First-principles data

* Cu substituting for Al at the (211) twin boundary in θ-CuAl2, one antisite atom per 0.74 nm²: RPBE (remark: not checked against measurements) energy of the solute at its most stable segregation site minus that on a substitutional site in bulk CuAl2 -0.43 eV
* aqueous conversion of [Bi(NH3)5(H2O)3]³⁺ (square antiprismatic, singlet) to [Bi(NH3)5(H2O)]³⁺ (pentagonal pyramidal, singlet), balanced by liquid water: ωB97M-V/SMD//B3LYP-D4 with 12 explicit outer waters and a learned potential's vibrations (remark: not checked against measurements; unsure by about 10 kJ/mol) standard Gibbs energy change at 25 °C 23.0 kJ/mol
* NiSi [Pnma], free-standing 0.17 nm thick (010) film, 1 atomic layer: DFT (r2SCAN) (remark: not checked against measurements; as cut, the layer is separate chains rather than a bonded sheet; partly reconstructed from the ideal cut) E − E_bulk per atom at 0 K 1.935 eV/atom, effective surface energy γ_eff at 0 K (excess energy per nominal area) 2.18 J m-2
* c-C(CHC)CH(O)CHCHCHCH/Ru(10-11): rev-vdW-DF2 (remark: this method missed its lab check) formation energy referenced to gas-phase CH4, H2O and H2 6.19 eV
* [Mg(NO3)(H2O)5]⁺(aq), octahedral, singlet, ligand bound by 1 O; ligand, in any protonation state: nitrate: ωB97M-V/SMD//B3LYP-D4 with no outer waters intrinsic atomic orbital partial charge on magnesium 1.66 e, IAO charge on the NO3 ligand -0.88 e, IAO group charge averaged over the water ligands 0.04 e, most positive H atomic charge (IAO) 0.437 e
* 180° domain wall of (100) orientation in Hf0.5Zr0.5O2 in its polar orthorhombic Pca2_1 structure, with the tetragonal pattern reversed and the polar layers in register, cations ordered in planes that alternate along c, at +2% biaxial strain across the polar axis: r2SCAN+rVV10 (remark: not checked against measurements) domain-wall energy 334 mJ/m², barrier per unit wall area for the whole wall to advance one step, oxygen through the cation plane 24.3 mJ/m², field that removes the barrier for the whole wall to move at 0 K (with oxygen crossing the cation plane) 2.3 MV/cm, ΔP across the wall, with O crossing the cation plane 140.5 μC cm⁻², expansion normal to the domain wall -11 pm
* decomposition of surface-bound SiF3CH3 to surface-bound CH3 and SiF3 on silicon-terminated tetragonal WSi2(112): optB88-vdW//rev-vdW-DF2 (remark: not checked against measurements) ΔE_rxn (species adsorbed separately) -0.91 eV
* t-Hf0.5Zr0.5O2 (001) slab in vacuum (P42/nmc, 2 cation layers), indexed on a 3.6 × 3.6 × 5.2 Å cell, Hf and Zr in alternate planes, with 2 H2O taken up on each face per 26 Å² cell: r2SCAN+rVV10 (remark: not checked against measurements; the film left that phase as it relaxed, and what it became depends on the search) average bond length in cation layer 1 from the surface (averaged over both surfaces) 2.173 Å
* a-SiO2 slab with 4.1 surface OH per nm², reaction [CHO2]* + HfCp(NMe2)3 → NMe2* + [CHO2]Hf(C5H5)(NMe2)2 (HfCp(NMe2)3 = (cyclopentadienyl)tris(dimethylamido)hafnium) at a full inhibitor layer of HCOOH (bound by HCOOH + OH* → CHO2* + H2O; 4.1 per nm²), less one molecule per cell,, 1.45 nm² cell, gas at 10 Pa: transition-state theory on r2SCAN+rVV10 (remark: not checked against measurements; from a constrained structure, not a true saddle; one patch of a glass that a learned potential made; the slab has a lower form; with estimated vibrations) log10 of the frequency factor for reaction of the adsorbed molecule in s⁻¹ at 250 °C 10.2, log10(k/s⁻¹) from the adsorbed state at 250 °C 3.1
* clean molybdenum (110) surface, reaction Mo(MeCp)(CO)2(NO) → O* + C8H7MoNO2* (Mo(MeCp)(CO)2(NO) = dicarbonyl(methylcyclopentadienyl)(nitrosyl)molybdenum) at a full inhibitor layer of bis(dimethylamino)dimethylsilane (bound by SiMe2(NMe2)2 → SiC6H17N2* + ½ H2; 2.0 per nm²), 1.54 nm² cell: rev-vdW-DF2//r2SCAN+rVV10 (remark: not checked against measurements; a spectator ligand has slipped on or left its metal; the inhibitors move aside, over an unknown barrier) energy change of reaction from isolated reactants to adsorbed products -2.68 eV
* perovskite SrTiO3 with 3 Zr for Ti in 8 formula units, one quasi-random cell, stress-free, space group P1, pseudocubic axes a ≤ b ≤ c, single domain at 0 K and fixed strain: DFT-LDA (remark: the same calculation in r2SCAN+rVV10 missed its lab check; the cell is polar, so this may be a frozen ferroelectric's response; omits the quantum motion that keeps real SrTiO3 non-polar) smallest principal static dielectric constant ε_s,min 61.8, middle eigenvalue of the static dielectric tensor 88.6, highest principal value of the static permittivity tensor 96.4
* Er-substituted Pbca ZrO2 (antipolar orthorhombic), Er/(all cations) = 18.8%, compensating O vacancy site fraction = 4.69%, stress-free, one quasi-random Zr26Er6O61 cell: HSE06 on r2SCAN+rVV10 geometries (remark: not checked against measurements; the polar phase is strongly distorted; a more distorted form of the stress-free polar phase is lower; the antipolar phase is strongly distorted; a more distorted form of the stress-free antipolar phase is lower) energy difference from the polar Pca2_1 phase, E − E(Pca2_1) -7.0 meV per formula unit